Simulation summary

r2SCAN+rVV10 run on TiCl₄/a-HfO₂, clean amorphous surface, coverage 0.84 × 10¹⁴ cm⁻², molecular state (remark: partly dissociated, with a bond stretched by over 18%; one small patch, and a learned potential made the glass) finished: net Bader charge on the adsorbate = -0.25 e, vacuum level shift on adsorption = 0.97 eV
ωB97M-V//ωB97X-D3(BJ) run on WCl₃⁻ + OH channel of dissociative attachment to WCl₃(OH) in the gas phase (remark: not checked against measurements) finished: thermochemical threshold energy at 0 K = 2.32 eV
a mean-field microkinetic model on optB88-vdW//rev-vdW-DF2 (worse than guessing on published processes) run on thermal ALD of IrAl on Al/Ir-terminated IrAl(110) from Ir(Me-amd)(CO)2, then AlH3(N(CH3)3), doses: 10 Pa for 2 s then 100 Pa for 10 s, with 5 s purges, Me-amd: N,N'-dimethylacetamidinate (remark: this model missed its lab check; growth from the precursor alone may be false; the precursor already loosens a ligand as it lands; the model has no sink for the precursor's carbon, so any that stays limits growth; the cycles deposit an excess of the co-reactant's metal, with solid AlN favoured; the co-reactant alone keeps depositing its own metal) finished: net Al growth per cycle (100 °C) = 7.3 atoms/nm², net Ir growth per cycle (100 °C) = 0.081 atoms/nm²
harmonic transition-state theory on rev-vdW-DF2 run on reaction Sc(MeCp)2* → Sc(cyclo[C(CH2)CHCHCHCH])(MeCp)* + H* on Sc/Si-terminated ScSi(010) (axes c < a < b) (remark: this method missed its lab check on barriers; the barrier may be too low, as DFT didn't follow the whole path) finished: log10 of the forward rate constant in s⁻¹ (200 °C) = 1.5, log10 of the forward rate constant in s⁻¹ (300 °C) = 3.5, log10 of the forward rate constant in s⁻¹ (400 °C) = 4.9, log10 of the backward rate constant in s⁻¹ (300 °C, per site at unit coverages) = 3.5
LAK on r2SCAN geometries run on amorphous InGaZnO₄ cooled from the melt at 270 K/ps, O atom (neighbours Ga at 1.85 Å (which has 3 O), Zn at 1.94 Å (4 O), In at 2.19 Å (6 O), Zn at 2.34 Å (4 O); 2.92 Å from the defect) at an O vacancy (charge +1; the missing O was bonded to 2 Ga and 1 Zn; nearest metals Ga at 1.8 Å, Ga at 2.0 Å, Zn at 2.5 Å, Zn at 3.1 Å and In at 3.3 Å) (remark: not checked against measurements; a learned potential made the glass; this form is never the stable one in HSE06) finished: isotropic ¹⁷O hyperfine coupling = -25.6 MHz, principal ¹⁷O hyperfine value (smallest in size) = -17.9 MHz, principal ¹⁷O hyperfine value (middle in size) = -18.0 MHz, principal ¹⁷O hyperfine value (largest in size) = -40.9 MHz
r2SCAN with HSE06 band edges run on MgO₂Zn (space group Pmc2₁, orthorhombic), hafnium-on-zinc substitution, ordered compound, μi set to the pure elements (remark: not checked against measurements) finished: formation energy with Fermi level in mid gap = -5.12 eV, most stable charge with Fermi level in mid gap = 2 e
r2SCAN (VASP) run on gold (space group Fm3̄m, cubic), Sb_Au at the ISF on the (111) plane (remark: not checked against measurements) finished: segregation energy (on the site nearest the fault plane, negative if bound) = -0.107 eV
DFT (r2SCAN) run on monoclinic (P21/c) HfO2 with Ce on 6.25% of the cation sites, clamped to the polar phase's (001) plane at -1% biaxial strain, in its own lowest orientation, one quasi-random Hf30Ce2O64 cell (remark: not checked against measurements) finished: shortest edge of the pseudocubic cell = 5.007 Å, middle edge of the pseudocubic cell = 5.216 Å, longest edge of the pseudocubic cell = 5.346 Å